{"formula": "Cd2SnZnO4", "sg": "Pm", "case": "-2.4% biaxial strain in the (001) plane", "xc": "revPBE+D3(BJ)", "calculated minimum direct energy gap [eV]": 0.905}